Computed values

We ran harmonic transition-state theory on rev-vdW-DF2 on Rh(PF3)_ad → Rh_ad + PF3_ad on P/Rh(111) (6.0 preadsorbed P atoms/nm²) (surface cell area 1.01 nm²) (remark: this method missed its lab check on clean surfaces' barriers; the barrier may be too high, as the path starts above the reactants' lowest state) and found that its log₁₀ of the forward rate constant kf (s⁻¹) at 200 °C is 3.1, its log₁₀ of the forward rate constant kf (s⁻¹) at 300 °C is 4.7 and its log₁₀ of the forward rate constant kf (s⁻¹) at 400 °C is 5.8.
When MoOF4* → MoOF3* + F* on Mo(110) precovered with 10.7 O/nm² (surface cell area 1.12 nm²) is calculated with harmonic transition-state theory on rev-vdW-DF2 (remark: this method missed its lab check on clean surfaces' barriers; the layer rearranges into a higher form than its reference, and a lower one may exist; an adsorbed state may be short-lived; the layer has a lower arrangement that the search missed), the log₁₀ of the forward rate constant kf (s⁻¹) at 200 °C is 9.8, the log₁₀ of the forward rate constant kf (s⁻¹) at 300 °C is 10.5 and the log₁₀ of the forward rate constant kf (s⁻¹) at 400 °C is 11.0.